The (010) facet of Ir3 Si5 in P21/c (outermost layer Si, subsurface a half layer of Ir2Si2 and 2 Ir) was studied in r2SCAN, where its surface formation energy equals 1.8 J/m².
Within r2SCAN+rVV10, the (21-30) facet of 2H-GaSb (outermost layer GaSb, subsurface GaSb) is found to have a surface formation energy of 0.6 J/m².
The (012) surface of Ti2GeSi in P21/m (ending in TiGeSi over Ti) was studied in r2SCAN, where its surface formation energy equals 1.4 J/m².
Within r2SCAN+rVV10, the (011) facet of Ba1 F1 Sb1 Se2 in P-1 (outermost layer Ba, subsurface Se) is found to have a surface formation energy of 0.4 J/m².
The (100) facet of O5 P1 Rb1 V1 in P212121 (outermost layer O, subsurface 2 O) was studied in r2SCAN+U, where its surface formation energy equals 0.5 J/m².
Within r2SCAN+U, the (001) facet of Ba2 O4 V1 in I4/mmm (outermost layer BaO, subsurface VO2) is found to have a surface formation energy of 0.4 J/m².
Within r2SCAN, the (110) facet of Ba1 O3 Si1 in C2/c (outermost layer a half layer of Ba, subsurface O, O, Ba and Si) is found to have a surface formation energy of 0.7 J/m².
Within r2SCAN, the (201) facet of Ca1 Pt1 Si1 in P213 (outermost layer Pt, subsurface Pt and Si) is found to have a surface formation energy of 1.2 J/m².